LAK predicts that an extra F atom at an interstitial site in a stack of monoclinic HfO2(001) between Ti3AlC(001) electrodes (located in the electrode at a distance of 4.1 Å from interface #1, areal concentration 7.5×10¹³ cm⁻²) (remark: one site in one model) has a charge state of the F atom by Bader charge partitioning of -0.98 e.